Computed values

Compound, Theory, Remark, 300 K min. thermal conductivity (Cahill-Pohl) [W/mK], High-temperature amorphous limit of thermal conductivity (Cahill–Pohl) [W/mK], Longitudinal sound velocity [km s⁻¹], vT [km s⁻¹]
melt-quenched amorphous AlHfZrLaOx (Al:Hf:Zr:La = 75:10:10:5), r2SCAN+rVV10, a learned potential made the glass, 1.2, 1.5, 6.59, 3.51
"melt-quenched amorphous Si-Al-O-N (cation ratio Si:Al = 71:29, N/(N+O) = 0.71)", r2SCAN+rVV10, a learned potential made the glass, 1.5, 2.2, 9.16, 5.26
"melt-quenched amorphous Si-Al-O-N (cation ratio Si:Al = 62:38, N/(N+O) = 0.43)", r2SCAN+rVV10, a learned potential made the glass, 1.4, 2.0, 8.50, 4.82
melt-quenched amorphous AlSiOx (Al:Si = 62:38), r2SCAN+rVV10, a learned potential made the glass, 1.2, 1.5, 6.82, 3.96
melt-quenched amorphous HfSrScOx (Hf:Sr:Sc = 53:30:17), r2SCAN+rVV10, a learned potential made the glass, 0.84, 0.93, 4.73, 2.47
amorphous In14Te86, r2SCAN+rVV10, a learned potential made the glass; its conductivities tend to be high, 0.23, 0.23, 2.21, 1.15
amorphous Ge47In13Te40, r2SCAN+rVV10, a learned potential made the glass; its conductivities tend to be high, 0.36, 0.37, 2.94, 1.67
amorphous B36Ge34Si30 oxide, r2SCAN+rVV10, a learned potential made the glass, 0.80, 0.86, 4.31, 2.51
amorphous Ta47Bi19Hf18Ti16 oxide, r2SCAN+rVV10, a learned potential made the glass, 0.77, 0.82, 4.03, 2.22
amorphous Al35Hf35Zr30 oxide, r2SCAN+rVV10, a learned potential made the glass, 1.1, 1.2, 5.59, 3.00
melt-quenched amorphous SiBiPbOx (Si:Bi:Pb = 39:33:28), r2SCAN+rVV10, a learned potential made the glass, 0.53, 0.55, 3.04, 1.66
"melt-quenched amorphous Ga–Ge–Te (30 at.% Ga, 38 at.% Ge and 32 at.% Te)", r2SCAN+rVV10, a learned potential made the glass; its conductivities tend to be high, 0.43, 0.45, 3.42, 1.97